Relaxed structures from a DFT study of these cases:
- an O vacancy with added H near the interface of amorphous ZrO2 on amorphous Al2O3
- an O vacancy near the interface of amorphous ZrO2 on amorphous Al2O3

They can include metastable forms and reference structures, such as a clean host or a free molecule. Learned potentials proposed many of the starting structures, and made any amorphous part.

A periodic cell (Al52HO157Zr40, charge +1), relaxed in r2SCAN:
250
Lattice="11 0 0 0 11 0 0 0 23.5601" pbc="T T T"
Al 7.722 5.678 0.004
Al 3.265 7.118 0.049
O 0.702 4.485 0.153
Zr 0.007 6.54 0.174
Zr 4.593 2.257 0.424
Zr 1.083 9.441 0.368
O 9.603 3.063 0.541
O 3.721 5.382 0.506
O 2.284 0.126 0.576
O 7.078 7.214 0.572
Zr 8.094 1.786 0.824
O 10.071 8.268 1.045
Zr 8.019 8.904 1.023
Zr 4.461 9.974 1.022
O 1.659 7.517 1.262
O 4.356 7.749 1.391
O 8.587 10.934 1.424
O 7.418 4.937 1.618
O 0.851 1.934 1.661
O 6.301 9.812 1.722
Zr 5.327 5.788 1.888
O 4.325 1.056 1.989
O 4.978 3.661 2.03
O 10.219 5.842 2.122
Zr 0.008 3.79 2.193
O 0.753 9.766 2.401
O 6.934 1.587 2.595
O 3.328 9.845 2.71
Zr 2.066 0.575 2.757
Zr 10.602 8.049 3.069
O 8.487 8.909 3.104
O 1.599 4.276 3.156
Zr 2.926 7.907 3.242
Zr 8.282 5.309 3.419
O 3.892 6.116 3.354
O 6.622 6.652 3.424
Zr 7.443 10.756 3.437
Zr 5.171 2.36 3.59
O 9.506 3.582 3.606
O 1.202 7.056 3.951
O 3.237 1.647 4.077
O 9.074 0.733 4.212
O 6.972 3.902 4.261
O 9.387 6.929 4.418
O 6.06 9.536 4.424
O 0.968 0.725 4.477
O 4.441 3.885 4.728
Zr 2.703 4.949 4.65
Zr 7.465 7.913 4.89
O 10.87 8.953 4.995
Zr 8.381 2.493 5.07
O 6.506 1.451 5.192
O 3.398 8.349 5.162
Zr 10.39 10.828 5.555
O 8.439 9.684 5.663
O 1.877 3.373 5.783
O 7.563 5.955 5.761
Zr 2.347 1.375 5.961
Zr 5.855 4.741 6.025
O 4.166 0.405 6.121
Zr 10.966 7.118 6.058
Zr 4.783 9.451 6.075
O 1.641 5.886 6.193
O 10.223 5.122 6.349
O 10.007 1.921 6.371
O 4.215 5.948 6.374
O 6.509 8.285 6.658
O 7.722 3.442 6.778
O 1.281 10.857 6.779
O 4.874 3.329 7.249
Zr 0.742 4.114 7.306
Zr 5.765 1.45 7.367
O 1.135 8.103 7.454
Zr 8.51 5.221 7.598
Zr 2.975 6.912 7.616
Zr 7.796 9.702 7.594
O 9.9 10.429 7.612
O 9.451 7.258 7.706
O 7.785 0.808 7.758
O 5.811 10.362 7.777
O 6.449 5.339 8.037
O 3.777 8.769 7.984
O 1.429 2.276 8.068
Zr 9.521 1.652 8.379
Zr 0.707 9.891 8.437
O 3.94 0.964 8.613
O 10.018 3.732 8.556
O 1.455 5.562 8.607
O 6.164 2.411 9.156
Zr 5.181 4.257 9.152
O 3.919 6.19 9.423
O 8.336 9.093 9.524
Zr 4.37 10.103 9.482
O 10.703 0.631 9.736
O 8.625 5.58 9.663
Zr 2.487 1.809 9.758
O 3.28 3.668 9.784
O 2.139 10.508 9.78
Zr 9.545 7.418 9.86
O 0.157 8.645 10.04
O 8.786 2.296 10.332
O 6.162 10.89 10.263
O 5.736 8.407 10.398
Zr 2.155 5.377 10.474
O 0.878 3.787 10.837
Zr 9.692 4.176 10.794
Zr 6.212 1.756 11.086
O 5.921 3.929 11.062
O 4.197 1.341 11.183
O 10.627 6.086 11.248
O 2.248 7.313 11.177
Zr 7.228 9.476 11.222
O 3.649 9.364 11.328
Zr 1.572 9.188 11.542
Zr 9.906 0.928 11.63
Zr 4.383 7.42 11.557
O 1.817 1.526 11.826
O 8.714 7.847 11.811
O 7.917 0.459 12.03
O 3.63 5.452 12.054
O 6.227 6.473 12.304
O 10.977 10.341 12.303
Al 1.114 2.998 12.435
O 8.399 4.471 12.351
Al 6.623 4.738 12.412
O 10.4 2.69 12.516
Al 3.28 0.829 12.666
Al 10.259 7.1 12.78
O 6.314 2.156 13.116
O 6.967 9.038 13.222
Al 7.478 7.304 13.262
O 2.182 10.256 13.41
O 4.721 10.916 13.353
O 1.727 4.191 13.568
Al 3.059 5.382 13.658
O 3.986 7.977 13.66
Al 7.845 1.31 13.781
O 9.602 0.639 13.943
O 8.933 6.431 13.935
O 3.478 1.925 14.077
Al 0.352 10.73 14.071
O 6.7 4.589 14.185
Al 8.519 4.542 14.322
Al 3.763 9.771 14.287
Al 5.231 1.393 14.358
H 1.298 6.852 14.436
O 8.521 2.765 14.563
O 0.871 1.391 14.785
O 4.368 5.488 14.788
O 6.787 0.419 14.903
O 2.009 6.286 14.888
Al 6.747 9.655 14.882
Al 10.156 2.119 14.963
O 6.679 7.231 14.987
Al 4.878 7.314 15.087
O 10.486 4.068 15.243
Al 1.207 4.46 15.315
Al 5.506 4.331 15.418
O 10.853 9.722 15.437
O 5.115 9.246 15.51
Al 2.508 1.569 15.678
O 3.346 10.9 15.711
O 5.261 2.612 15.781
O 8.185 9.174 15.821
O 2.355 3.4 16.074
O 8.376 5.233 16.143
Al 8.159 7.316 16.085
O 9.72 1.292 16.505
O 9.921 7.148 16.524
Al 9.277 10.476 16.518
Al 10.141 5.335 16.7
O 4.142 7.208 16.747
Al 0.014 8.521 16.729
O 0.917 5.393 16.871
Al 2.453 6.401 16.97
O 5.755 4.914 17.11
Al 4.32 10.276 17.106
O 1.543 7.892 17.411
Al 5.546 2.269 17.505
O 2.611 1.575 17.603
O 7.256 2.919 17.647
Al 7.459 4.779 17.586
Al 8.565 1.728 17.741
O 7.267 7.122 17.665
O 7.987 0.075 17.759
O 5.361 0.586 17.81
O 10.264 9.726 17.822
Al 2.532 3.364 17.879
Al 5.507 7.547 17.917
O 3.114 5.175 18.114
O 5.43 9.242 18.117
O 2.886 10.073 18.215
O 9.828 4.568 18.272
O 4.393 3.152 18.613
Al 4.808 4.955 18.679
Al 6.681 10.381 18.755
Al 2.084 8.715 18.894
O 1.175 3.531 19.086
Al 2.677 0.565 19.19
O 9.159 2.135 19.328
O 7.651 5.179 19.283
O 5.211 6.572 19.321
Al 0.169 4.941 19.415
Al 7.944 7.105 19.442
Al 10.649 10.428 19.388
O 0.847 0.685 19.528
O 7.531 8.982 19.604
Al 8.802 3.894 19.811
O 9.636 7.061 19.753
O 0.661 9.07 19.868
O 1.08 6.29 20.08
O 3.005 7.94 20.139
O 6.655 0.471 20.281
O 2.736 1.978 20.328
Al 0.985 2.26 20.347
O 5.299 4.454 20.462
Al 3.929 3.209 20.565
Al 10.977 7.632 20.618
O 3.717 10.636 20.617
O 9.451 10.859 20.575
Al 8.226 1.308 20.7
O 10.249 4.251 20.82
O 7.796 3.07 21.045
Al 2.665 6.321 20.972
O 7.162 7.075 21.12
Al 5.685 6.116 21.168
O 2.895 4.513 21.288
Al 7.174 8.82 21.318
Al 5.196 0.317 21.408
Al 3.905 8.919 21.351
O 5.007 2.251 21.599
O 5.584 9.412 21.724
Al 6.336 3.482 21.847
O 4.264 6.946 21.909
O 0.43 2.374 22.059
O 0.078 8.088 22.331
Al 9.481 10.659 22.322
O 8.414 1.04 22.489
Al 10.326 3.816 22.604
O 6.385 5.105 22.568
O 1.901 6.328 22.62
O 8.346 9.319 22.559
O 9.381 5.481 22.974
O 3.06 8.92 23.015
Al 2.449 4.532 23.082
O 0.018 10.959 23.088
O 5.001 0.372 23.198
O 2.718 2.757 23.397
Al 1.233 1.505 23.485
O 6.537 2.72 23.506

A periodic cell (Al52HO157Zr40, charge +1), relaxed in r2SCAN:
250
Lattice="11 0 0 0 11 0 0 0 23.5601" pbc="T T T"
Al 3.259 7.121 0.029
O 0.694 4.495 0.129
Zr 0.001 6.547 0.142
Zr 4.588 2.267 0.416
Zr 1.084 9.443 0.364
O 9.601 3.079 0.51
O 3.708 5.388 0.499
O 2.283 0.131 0.579
O 7.073 7.213 0.583
Zr 8.1 1.795 0.814
O 10.074 8.281 1.032
Zr 8.015 8.905 1.026
Zr 4.453 9.979 1.015
O 1.651 7.515 1.244
O 4.346 7.759 1.378
O 8.575 10.94 1.441
O 7.421 4.934 1.608
O 0.839 1.931 1.654
O 6.292 9.812 1.722
Zr 5.325 5.799 1.866
O 4.319 1.073 1.987
O 4.977 3.675 2.017
O 10.2 5.848 2.105
Zr 10.991 3.792 2.155
O 0.77 9.754 2.401
O 6.937 1.603 2.597
O 3.339 9.856 2.717
Zr 2.071 0.584 2.757
O 1.593 4.281 3.111
Zr 10.6 8.039 3.051
O 8.486 8.908 3.103
Zr 2.917 7.918 3.228
O 3.887 6.132 3.34
Zr 8.276 5.308 3.402
O 6.619 6.648 3.419
Zr 7.429 10.764 3.417
Zr 5.167 2.38 3.581
O 9.496 3.574 3.583
O 1.202 7.039 3.931
O 3.244 1.653 4.083
O 9.06 0.715 4.229
O 6.963 3.902 4.258
O 9.384 6.926 4.411
O 6.063 9.54 4.433
O 0.973 0.723 4.477
Zr 2.671 4.963 4.607
O 4.424 3.913 4.71
Zr 7.463 7.913 4.886
O 10.886 8.951 4.976
Zr 8.376 2.489 5.056
O 6.489 1.456 5.186
O 3.387 8.335 5.167
Zr 10.399 10.82 5.554
O 1.846 3.382 5.733
O 8.466 9.643 5.679
O 7.547 5.954 5.765
Zr 2.347 1.387 5.965
Zr 5.839 4.742 6.017
Zr 10.949 7.129 6.045
O 4.16 0.391 6.127
Zr 4.775 9.435 6.077
O 1.628 5.9 6.177
O 10.217 5.135 6.346
O 10.022 1.931 6.357
O 4.207 5.947 6.41
O 6.499 8.28 6.655
O 7.732 3.434 6.768
O 1.295 10.856 6.78
O 4.858 3.296 7.223
Zr 5.759 1.425 7.342
Zr 0.749 4.111 7.278
O 1.113 8.1 7.462
Zr 8.501 5.216 7.581
Zr 2.942 6.915 7.604
Zr 7.796 9.69 7.589
O 9.915 10.445 7.615
O 7.783 0.795 7.715
O 9.426 7.277 7.684
O 5.803 10.351 7.786
O 1.495 2.297 8.032
O 6.437 5.3 8.037
O 3.763 8.754 8.001
Zr 9.515 1.648 8.349
O 10.03 3.724 8.537
Zr 0.727 9.911 8.453
O 3.937 0.964 8.625
O 1.539 5.516 8.591
O 6.169 2.384 9.146
Zr 5.167 4.194 9.125
O 4.014 6.161 9.47
O 8.381 9.145 9.515
Zr 4.375 10.109 9.492
O 8.631 5.588 9.636
O 10.767 0.689 9.705
Zr 2.476 1.803 9.77
O 3.263 3.668 9.834
Zr 9.554 7.436 9.82
O 2.172 10.492 9.818
O 0.131 8.69 10.04
O 8.773 2.279 10.297
O 5.81 8.388 10.251
O 6.156 10.883 10.278
Zr 2.073 5.342 10.521
O 0.832 3.75 10.847
Zr 9.677 4.164 10.758
O 2.247 7.339 10.898
Zr 6.221 1.75 11.085
O 5.886 3.929 11.058
O 4.201 1.319 11.194
O 10.676 6.073 11.184
Zr 4.412 7.271 11.201
Zr 7.235 9.458 11.198
O 3.732 9.23 11.346
Zr 1.59 9.149 11.55
Zr 9.912 0.918 11.6
O 1.83 1.552 11.843
O 8.702 7.832 11.755
O 7.925 0.458 12.02
O 3.482 5.543 12.142
O 8.397 4.471 12.296
O 6.193 6.485 12.265
O 0.001 10.365 12.272
Al 6.625 4.742 12.389
O 10.368 2.665 12.513
Al 1.08 2.987 12.47
Al 3.278 0.859 12.691
Al 10.3 7.142 12.704
O 6.331 2.17 13.105
Al 7.481 7.29 13.24
O 6.968 9.03 13.197
O 2.191 10.3 13.403
O 4.712 10.936 13.391
O 1.69 4.147 13.614
Al 7.867 1.325 13.769
Al 3.039 5.303 13.794
O 9.604 0.629 13.945
O 8.981 6.431 13.854
O 3.6 8.019 13.995
Al 0.348 10.74 14.048
O 3.488 1.938 14.122
H 2.697 7.672 14.144
O 6.759 4.604 14.15
Al 8.567 4.57 14.294
Al 5.256 1.433 14.366
Al 3.726 9.87 14.379
O 8.555 2.785 14.548
O 4.495 5.539 14.736
O 0.87 1.397 14.779
O 6.803 0.439 14.891
Al 6.759 9.675 14.854
Al 10.163 2.109 14.967
O 6.692 7.242 14.967
O 2.09 6.058 15.165
Al 4.893 7.323 15.19
O 10.474 4.151 15.258
Al 5.605 4.384 15.429
Al 1.199 4.5 15.393
O 10.872 9.72 15.409
O 5.134 9.239 15.466
Al 2.488 1.582 15.713
O 5.309 2.66 15.773
O 8.184 9.197 15.812
O 3.325 10.912 15.777
O 2.29 3.374 16.131
O 8.336 5.29 16.113
Al 8.138 7.347 16.111
O 9.742 1.296 16.51
O 9.915 7.168 16.481
Al 9.293 10.477 16.517
Al 10.085 5.365 16.675
Al 0.041 8.514 16.694
O 4.184 7.2 16.822
Al 2.443 6.354 16.965
O 5.832 4.906 17.14
O 0.804 5.37 17.176
Al 4.306 10.324 17.179
O 1.569 7.894 17.378
Al 5.582 2.294 17.5
O 2.651 1.552 17.636
Al 7.56 4.737 17.624
O 7.295 2.9 17.66
O 7.269 7.173 17.689
O 8.029 0.073 17.783
O 5.404 0.608 17.795
Al 8.611 1.728 17.772
O 10.297 9.721 17.8
Al 2.562 3.336 17.912
Al 5.518 7.575 17.98
O 3.149 5.145 18.114
O 5.431 9.274 18.135
O 9.668 4.499 18.195
O 2.878 10.075 18.258
O 4.429 3.142 18.627
Al 4.852 4.953 18.682
Al 6.706 10.396 18.764
Al 2.076 8.69 18.881
O 1.149 3.487 19.031
Al 2.656 0.564 19.24
Al 0.207 4.969 19.16
O 7.629 5.188 19.331
O 9.182 2.13 19.367
O 5.225 6.573 19.36
Al 10.651 10.41 19.385
Al 7.938 7.099 19.458
O 0.834 0.68 19.552
O 7.522 8.982 19.623
O 9.645 7.042 19.672
Al 8.823 3.911 19.84
O 0.658 9.047 19.859
O 1.093 6.276 20.016
O 3.013 7.941 20.134
O 6.663 0.482 20.29
O 2.711 2.005 20.338
Al 0.943 2.287 20.335
O 5.311 4.448 20.478
Al 3.934 3.21 20.567
Al 10.975 7.588 20.577
O 3.713 10.654 20.637
O 9.447 10.835 20.571
Al 8.239 1.308 20.715
O 10.313 4.278 20.746
Al 2.655 6.315 20.942
O 7.83 3.082 21.086
Al 5.687 6.118 21.181
O 7.176 7.077 21.151
O 2.903 4.519 21.28
Al 7.166 8.822 21.333
Al 3.9 8.922 21.35
Al 5.201 0.323 21.416
O 5.008 2.25 21.603
O 5.578 9.419 21.732
Al 6.34 3.488 21.845
O 4.264 6.956 21.914
O 0.409 2.373 22.056
O 0.044 8.065 22.294
Al 9.487 10.639 22.313
O 8.422 1.021 22.497
Al 10.326 3.834 22.547
O 6.37 5.106 22.588
O 1.894 6.337 22.594
O 8.339 9.318 22.571
O 9.373 5.484 22.938
O 3.047 8.928 23.009
Al 2.442 4.539 23.065
O 0.019 10.951 23.082
O 5.006 0.379 23.205
O 2.709 2.762 23.391
Al 1.226 1.51 23.476
O 6.538 2.717 23.506
Al 7.723 5.683 23.554

A periodic cell (Al52HO157Zr40, charge +1), relaxed in r2SCAN:
250
Lattice="11 0 0 0 11 0 0 0 23.5601" pbc="T T T"
Al 3.277 7.116 0.018
O 0.695 4.492 0.124
Zr 0.003 6.541 0.133
Zr 4.589 2.272 0.412
Zr 1.081 9.439 0.354
O 9.603 3.078 0.498
O 3.716 5.383 0.499
O 2.281 0.128 0.572
O 7.073 7.21 0.578
Zr 8.094 1.808 0.799
O 10.07 8.275 1.028
Zr 8.018 8.898 1.012
Zr 4.45 9.982 1.001
O 1.636 7.514 1.261
O 4.343 7.753 1.381
O 8.563 10.948 1.438
O 0.84 1.929 1.65
O 7.421 4.936 1.595
O 6.29 9.805 1.706
Zr 5.321 5.796 1.871
O 4.316 1.081 1.988
O 4.977 3.684 2.027
Zr 10.99 3.786 2.148
O 10.202 5.841 2.105
O 0.771 9.754 2.396
O 6.934 1.622 2.598
Zr 2.073 0.583 2.748
O 3.341 9.857 2.708
Zr 10.607 8.033 3.043
O 1.575 4.263 3.148
O 8.493 8.91 3.097
Zr 2.916 7.916 3.216
O 3.881 6.13 3.349
Zr 8.281 5.309 3.381
O 6.623 6.644 3.427
Zr 7.432 10.776 3.376
Zr 5.163 2.4 3.592
O 9.488 3.564 3.571
O 1.21 7.019 3.954
O 3.238 1.67 4.082
O 9.038 0.704 4.254
O 6.966 3.924 4.265
O 9.386 6.923 4.411
O 6.093 9.567 4.43
O 0.971 0.729 4.474
Zr 2.649 4.979 4.625
O 4.421 3.943 4.727
Zr 7.472 7.924 4.883
O 10.903 8.953 4.956
Zr 8.37 2.496 5.063
O 3.411 8.346 5.142
O 6.479 1.487 5.208
Zr 10.404 10.812 5.563
O 8.506 9.602 5.714
O 1.867 3.402 5.792
O 7.543 5.982 5.805
Zr 2.34 1.394 5.952
Zr 5.835 4.778 6.027
Zr 10.956 7.143 6.044
O 4.154 0.409 6.141
Zr 4.78 9.457 6.063
O 1.627 5.91 6.224
O 10.006 1.93 6.364
O 10.219 5.14 6.362
O 4.199 5.957 6.512
O 6.496 8.296 6.652
O 7.714 3.466 6.772
O 1.288 10.863 6.78
O 4.901 3.309 7.229
Zr 0.742 4.141 7.324
Zr 5.786 1.432 7.355
O 1.104 8.141 7.448
Zr 8.501 5.223 7.59
Zr 7.808 9.683 7.598
O 9.933 10.451 7.625
O 7.8 0.793 7.743
Zr 2.905 6.973 7.65
O 9.441 7.281 7.708
O 5.812 10.359 7.79
O 3.746 8.82 7.956
O 1.438 2.295 8.067
O 6.426 5.348 8.092
Zr 9.544 1.621 8.364
O 10.012 3.726 8.546
Zr 0.763 9.959 8.489
O 4.04 1.077 8.643
O 1.405 5.611 8.665
Zr 5.209 4.153 9.107
O 6.261 2.44 9.177
O 8.413 9.121 9.528
Zr 4.327 10.134 9.465
O 3.703 6.472 9.638
O 2.226 10.705 9.648
O 10.723 0.589 9.745
O 8.657 5.604 9.655
Zr 2.479 1.854 9.769
O 3.289 3.79 9.769
Zr 9.595 7.413 9.817
O 0.347 8.534 10.079
O 8.841 2.269 10.318
O 6.137 10.897 10.287
O 5.748 8.464 10.4
Zr 2.034 5.395 10.556
O 0.91 3.69 10.75
Zr 9.709 4.14 10.759
Zr 6.187 1.731 11.117
O 5.803 3.919 11.137
O 3.414 9.094 11.14
O 4.169 1.362 11.217
O 10.71 6.023 11.209
Zr 7.277 9.503 11.214
Zr 4.436 7.355 11.441
Zr 9.949 0.951 11.641
O 8.706 7.809 11.738
O 1.78 1.525 11.848
Zr 1.396 8.928 11.822
H 4.36 4.497 11.926
O 7.943 0.471 12.02
O 2.225 6.927 12.023
O 3.766 5.264 12.054
O 6.259 6.478 12.248
O 8.395 4.436 12.29
O 10.945 10.311 12.33
Al 1.137 3.042 12.434
Al 6.664 4.746 12.391
O 10.416 2.744 12.491
Al 3.223 0.8 12.68
Al 10.232 7.109 12.712
O 6.319 2.133 13.121
Al 7.491 7.303 13.243
O 7.013 9.044 13.198
O 4.676 10.865 13.314
O 1.723 4.373 13.411
O 2.153 10.211 13.435
Al 2.897 5.953 13.616
O 3.912 7.889 13.711
Al 7.863 1.335 13.797
O 8.964 6.393 13.839
O 9.623 0.692 13.931
O 3.455 1.892 14.075
Al 0.318 10.758 14.098
O 6.691 4.589 14.15
Al 8.497 4.572 14.315
Al 3.749 9.733 14.315
Al 5.211 1.37 14.35
O 8.561 2.805 14.565
O 4.361 5.562 14.668
O 0.877 1.4 14.787
O 6.781 0.413 14.877
Al 6.761 9.646 14.87
Al 10.187 2.16 15.004
O 6.719 7.243 14.952
Al 4.903 7.292 15.12
Al 1.313 4.491 15.169
O 1.95 6.158 15.176
O 10.585 4.106 15.28
Al 5.436 4.375 15.363
O 10.836 9.733 15.436
O 5.131 9.226 15.479
Al 2.509 1.568 15.693
O 5.24 2.63 15.74
O 3.356 10.887 15.711
O 8.188 9.188 15.823
O 2.303 3.395 16.063
O 8.376 5.264 16.085
Al 8.153 7.336 16.113
O 9.729 1.287 16.505
O 9.927 7.152 16.451
Al 9.288 10.464 16.543
Al 10.146 5.333 16.668
Al 0.037 8.504 16.706
O 4.172 7.204 16.768
Al 2.401 6.373 16.956
O 5.809 4.894 17.071
Al 4.314 10.293 17.13
O 0.794 5.443 17.326
O 1.573 7.934 17.387
Al 5.556 2.281 17.463
O 2.643 1.573 17.591
O 7.269 2.882 17.615
Al 7.543 4.712 17.567
O 7.261 7.164 17.665
O 8.014 0.067 17.775
O 5.391 0.594 17.771
Al 8.59 1.724 17.759
O 10.284 9.703 17.821
Al 2.539 3.367 17.855
Al 5.5 7.563 17.934
O 3.16 5.146 18.07
O 5.423 9.26 18.128
O 9.666 4.462 18.174
O 2.887 10.093 18.234
O 4.425 3.138 18.605
Al 4.854 4.946 18.639
Al 6.689 10.389 18.753
Al 2.086 8.717 18.885
O 1.167 3.487 19.025
Al 0.233 4.986 19.116
Al 2.662 0.581 19.202
O 9.159 2.122 19.35
O 7.619 5.176 19.279
O 5.221 6.565 19.325
Al 7.93 7.091 19.431
Al 10.656 10.414 19.39
O 0.837 0.689 19.527
O 7.517 8.982 19.611
O 9.637 7.051 19.666
Al 8.831 3.913 19.807
O 0.667 9.059 19.875
O 1.085 6.274 20.052
O 3.017 7.944 20.129
O 6.655 0.482 20.281
O 2.719 1.995 20.328
Al 0.953 2.293 20.323
Al 3.935 3.212 20.538
O 5.312 4.446 20.454
Al 10.971 7.591 20.57
O 3.716 10.648 20.629
O 9.448 10.845 20.57
Al 8.23 1.313 20.703
O 10.315 4.266 20.731
Al 2.652 6.317 20.941
O 7.835 3.091 21.075
O 7.171 7.07 21.129
Al 5.681 6.114 21.15
O 2.909 4.518 21.278
Al 7.165 8.816 21.318
Al 3.905 8.925 21.34
Al 5.197 0.328 21.406
O 5.005 2.256 21.595
O 5.581 9.418 21.74
Al 6.337 3.493 21.823
O 4.268 6.954 21.904
O 0.417 2.369 22.048
O 0.05 8.064 22.297
Al 9.481 10.645 22.308
O 8.408 1.022 22.491
Al 10.327 3.832 22.524
O 6.364 5.109 22.569
O 1.905 6.337 22.606
O 8.34 9.314 22.562
O 9.373 5.486 22.934
O 3.051 8.923 23.01
Al 2.447 4.537 23.058
O 0.009 10.95 23.088
O 5.002 0.388 23.2
O 2.709 2.762 23.395
Al 1.226 1.509 23.468
O 6.534 2.73 23.498
Al 7.717 5.682 23.534
